Simulation summary

CoSnO4 in Pbcn by r2SCAN+U+rVV10 → formation enthalpy -1.40 eV per atom
Ag2HfGeO5 in Pna21 by DFT (r2SCAN) → formation enthalpy -1.90 eV per atom
TaMo2C2 in Pnma by DFT (r2SCAN) → formation enthalpy -0.34 eV per atom
Ga2V3S6 in P-3 by r2SCAN+rVV10 → formation enthalpy -0.95 eV per atom
Mn3MoN4 in C2/m by DFT (r2SCAN) → formation enthalpy -0.61 eV per atom
PtGa2SiS6 in P-4 by r2SCAN+rVV10 → formation enthalpy -0.68 eV per atom
AgVNO5 in P21/m by r2SCAN+U+rVV10 → formation enthalpy -1.14 eV per atom
CdSc2O4 in Fd-3m by DFT (r2SCAN) → formation enthalpy -3.11 eV per atom